Calculated properties

| formula | symmetry | case | functional | D(E) averaged from about 0.2 eV below to about 0.2 eV above EF [states/eV per atom] |
|---|---|---|---|---|
| Sc3AsS2 | Immm | - | DFT (LDA) | 0.466 |
| Pb3Ge5 | Pmm2 | lattice parameters set to Sn3Ge5 values | DFT-r2SCAN | 0.128 |